antipolar orthorhombic (Pbca) Hf0.5Zr0.5O2 with Sn on 6.25% of the cation sites, clamped to the polar phase's (111) plane at 0% biaxial strain, in its own lowest orientation, one quasi-random Hf15Zr15Sn2O64 cell / DFT-PBEsol (remark: not checked against measurements) / ΔE relative to the polar Pca2_1 film -11.7 meV per formula unit
vacancy-compensated Ba-doped Hf0.5Zr0.5O2 (monoclinic, P21/c) with 6.25% Ba on cation sites and 3.12% vacancies on O sites, polar-phase (001) in-plane lattice, ε_∥ = 0%, this phase in its lowest-energy epitaxial orientation, single quasirandom Hf15Zr15Ba2O62 supercell / DFT (LDA) (remark: not checked against measurements) / ΔE relative to the polar Pca2_1 film -13.7 meV per formula unit
Y-doped, O-deficient tetragonal HfO2 (P42/nmc) with Y on 6.25% of cation sites and compensating vacancies on 1.56% of O sites, polar-phase (001) in-plane lattice, ε_∥ = +2%, this phase in its lowest-energy epitaxial orientation, single quasirandom Hf30Y2O63 supercell / DFT (LDA) (remark: the same calculation in r2SCAN+rVV10 missed its lab check; the tetragonal cell is distorted, and is tetragonal only on average) / ΔE relative to the polar Pca2_1 film 24.7 meV per formula unit
vacancy-compensated Mg-doped HfO2 (monoclinic, P21/c) with 6.25% Mg on cation sites and 3.12% vacancies on O sites, polar-phase (111) in-plane lattice, ε_∥ = +2%, this phase in its lowest-energy epitaxial orientation, single quasirandom Hf30Mg2O62 supercell / DFT-PBEsol (remark: not checked against measurements) / ΔE relative to the polar Pca2_1 film -7.7 meV per formula unit
La-doped, O-deficient tetragonal ZrO2 (P42/nmc) with La on 6.25% of cation sites and compensating vacancies on 1.56% of O sites, polar-phase (001) in-plane lattice, ε_∥ = -3%, this phase in its lowest-energy epitaxial orientation, single quasirandom Zr30La2O63 supercell / r2SCAN+rVV10 (remark: this method missed its lab check) / ΔE relative to the polar Pca2_1 film -24.2 meV per formula unit
tin-doped ZrO2, monoclinic P21/c polymorph, 6.25% cation-site doping, polar-phase (111) in-plane lattice, ε_∥ = -2%, this phase in its lowest-energy epitaxial orientation, single quasirandom Zr30Sn2O64 supercell / DFT-PBEsol (remark: not checked against measurements; the monoclinic phase is strongly distorted) / ΔE relative to the polar Pca2_1 film -9.2 meV per formula unit
non-polar orthorhombic (Pbcn) HfO2, clamped to the polar phase's (101) plane at +3% biaxial strain, in its own lowest orientation / DFT (LDA) (remark: not checked against measurements) / ΔE relative to the polar Pca2_1 film 56.6 meV per formula unit
Gd-doped, O-deficient tetragonal HfO2 (P42/nmc) with Gd on 6.25% of cation sites and compensating vacancies on 1.56% of O sites, polar-phase (111) in-plane lattice, ε_∥ = +1%, this phase in its lowest-energy epitaxial orientation, single quasirandom Hf30Gd2O63 supercell / HSE06 on r2SCAN+rVV10 geometries (remark: the same calculation in r2SCAN+rVV10 missed its lab check; the tetragonal cell is distorted, and is tetragonal only on average) / ΔE relative to the polar Pca2_1 film 28.3 meV per formula unit
antipolar orthorhombic (Pbca) ZrO2 with N on 3.12% of the anion sites and compensating vacancies on 1.56% of the O sites, clamped to the polar phase's (111) plane at -2% biaxial strain, in its own lowest orientation, Zr32O61N2 cell / HSE06 on r2SCAN+rVV10 geometries (remark: not checked against measurements) / ΔE relative to the polar Pca2_1 film -7.1 meV per formula unit
antipolar orthorhombic (Pbca) HfO2 doped with 6.25 cat.% Lu, charge-compensated by oxygen vacancies on 1.56% of the O sites, polar-phase (111) in-plane lattice, ε_∥ = 0%, this phase in its lowest-energy epitaxial orientation, single quasirandom Hf30Lu2O63 supercell / DFT-r2SCAN (remark: not checked against measurements) / ΔE relative to the polar Pca2_1 film -11.9 meV per formula unit
centrosymmetric orthorhombic (Pbcn) Hf0.5Zr0.5O2 with Ti dopants on 12.5% of the metal sites, polar-phase (001) in-plane lattice, ε_∥ = 0%, this phase in its lowest-energy epitaxial orientation, single quasirandom Hf14Zr14Ti4O64 supercell / r2SCAN+rVV10 (remark: not checked against measurements) / ΔE relative to the polar Pca2_1 film 63.7 meV per formula unit
antipolar orthorhombic (Pbca) Hf0.5Zr0.5O2 with Sc on 12.5% of the cation sites and compensating vacancies on 3.12% of the O sites, clamped to the polar phase's (001) plane at +2% biaxial strain, in its own lowest orientation, one quasi-random Hf14Zr14Sc4O62 cell / DFT (LDA) (remark: not checked against measurements) / ΔE relative to the polar Pca2_1 film -17.4 meV per formula unit
antipolar ZrO2, orthorhombic, SG 61 (Pbca), epitaxially strained to the (101) plane of the polar phase at +3% biaxial strain, in its own lowest-energy orientation / DFT (LDA) (remark: not checked against measurements) / ΔE relative to the polar Pca2_1 film -10.2 meV per formula unit
nitrogen-doped polar orthorhombic Hf0.5Zr0.5O2 (space group Pca2_1), N on 3.12% of anion sites, compensating V_O on 1.56% of O sites, polar-phase (001) in-plane lattice, ε_∥ = 0%, this phase in its lowest-energy epitaxial orientation, single quasirandom Hf16Zr16O61N2 supercell / DFT-r2SCAN (remark: not checked against measurements) / ΔE relative to the polar Pca2_1 film 0.0 meV per formula unit